[PBEsol+SOC] HfV3 [No. 225] (remark: doubtful: it includes the strain energy of another functional's geometry): mixing energy relative to V and Hf in the Im-3m structure = 126.4 meV atom⁻¹
[DFT-LDA] HfV [Pm-3m] (remark: doubtful: it includes the strain energy of another functional's geometry): mixing energy relative to V and Hf in the Im-3m structure = 219.9 meV atom⁻¹